{"formula": "Tl4ZrSe4", "sg": "C2/m", "case": "sheet, 1 layer", "xc": "DFT-HSE06", "theoretical Eg (direct) [eV]": 1.986}
{"formula": "Hg₂Zn₃Se₄Te(010) surface", "sg": "Imm2", "case": "4.2 Å thick", "xc": "DFT-HSE06", "theoretical Eg (direct) [eV]": 1.758}
{"formula": "chalcopyrite LiAlTe₂(110) surface", "case": "11.2 Å thick", "xc": "HISS", "theoretical Eg (direct) [eV]": 3.218}
{"formula": "Ag2HgGeS2Te2", "sg": "Fmm2", "case": "(110) surface, 12.0 Å film", "xc": "DFT-PBEsol", "theoretical Eg (direct) [eV]": 1.112}
{"formula": "Cd4HgS4Se", "sg": "Imm2", "xc": "DFT-r2SCAN", "theoretical Eg (direct) [eV]": 0.882}
{"formula": "Lu2S2Te", "sg": "Immm", "case": "(010) surface, 7.8 Å film", "xc": "SG4", "theoretical Eg (direct) [eV]": 1.940}
{"formula": "GaAsO₄(110) surface", "sg": "C222₁", "case": "10.0 Å thick", "xc": "DFT-HSE06", "theoretical Eg (direct) [eV]": 4.938}
{"formula": "LiRuO₃(001) surface", "sg": "Pnma", "case": "10.0 Å thick", "xc": "HSEsol", "remark": "doubtful", "theoretical Eg (direct) [eV]": 0.443}
{"formula": "SnS", "sg": "P4/nmm", "xc": "r²SCAN-L", "remark": "doubtful: it relaxed to a cell whose proportions differ from the given one's by over 8%", "theoretical Eg (direct) [eV]": 0.853, "measured": "SnS (orthorhombic, Pnma): smallest direct gap = 1.3 eV (approximate)"}
{"formula": "Ga₄GeSb₂Te", "sg": "I4̄2m", "xc": "HISS", "theoretical Eg (direct) [eV]": 1.092, "reciprocal of the direction-averaged inverse hole effective mass [m_0]": 0.120}
{"formula": "Sr₅O₄(100) surface", "sg": "I4/m", "case": "8.2 Å thick", "xc": "DFT-HSE06", "remark": "doubtful: the gap is so narrow that the bands may be crossed or inverted", "theoretical Eg (direct) [eV]": 0.785}
{"formula": "Na₂InGaSe₄(100) surface", "sg": "I4̄", "case": "13.4 Å thick", "xc": "HSEsol", "theoretical Eg (direct) [eV]": 2.224}
{"formula": "ScSb3Se4Te2", "sg": "Cm", "case": "sheet, 2 layers", "xc": "DFT (LDA)", "remark": "doubtful: the gap is so narrow that the bands may be crossed or inverted", "theoretical Eg (direct) [eV]": 0.301}
{"formula": "SrTeO4", "sg": "C2/c", "case": "(001) surface, 8.2 Å film", "xc": "DFT-r2SCAN", "theoretical Eg (direct) [eV]": 1.875}
{"formula": "Hf2N2Se", "sg": "P63/mmc", "case": "(11-20) surface, 5.4 Å film", "xc": "MS-PBEl", "theoretical Eg (direct) [eV]": 1.632}
{"formula": "Ga₃Al₂P₅(100) surface", "sg": "Imm2", "case": "7.7 Å thick", "xc": "DFT (LDA)", "theoretical Eg (direct) [eV]": 1.251}